Simulation summary

| formula | system | theory | remark | C_Q(¹⁷O) [MHz] |
|---|---|---|---|---|
| melt-quenched amorphous InGaZnO<sub>4</sub> (quench rate 3 K/ps) | O atom (bonded to 2 Ga and 1 Zn at 1.84 to 1.94 Å), sample 2, generated by quenching, no defect introduced | HSE06 on r2SCAN geometries | such values missed their lab check; a learned potential made the glass; the sign means little, as η is near 1 | 4.93 |